Computed values

crystal	symmetry	method	remark	magnetic moment [μ_B/atom]	experiment
Sr2Pd2Cd	Immm	r2SCAN	-	0.00	-
SmCu2Si2	I4/mmm	r2SCAN	4f moments left out	0.00	-
ThRhP	P-3m1	r2SCAN	-	0.00	-
ZrAu2Hg	Fm-3m	r2SCAN	-	0.00	-
MgIrP	Pnma	r2SCAN	-	0.00	-
Zr3Cu4Ge4	Immm	r2SCAN	-	0.00	-
RbCdPO4	P6_3	r²SCAN+rVV10	-	0.00	-
La3Ni4Si4	Immm	r2SCAN	-	0.00	-
DyPaO4	R-3m	r2SCAN	4f moments left out	0.00	-
ThNI	R-3m	r²SCAN+D4	-	0.00	-
wurtzite ZnO	-	PBE0	-	0.00	ZnO (P63mc): saturation moment per atom 0.0045 μB (298 K, defect-induced, 480 nm sputtered oxygen-tuned film; thicker films diamagnetic, SQUID magnetometry)
LiTl2BO3	R3	r²SCAN+rVV10	-	0.00	-
Y4GaS3	I4/mmm	r2SCAN	-	0.00	-
KCdZrF7	Cmcm	r2SCAN	-	0.00	-
ZrGeTe3	R-3	r²SCAN+rVV10	-	0.00	-
Zn3(AsO4)2	P2_1/c	r2SCAN	-	0.00	-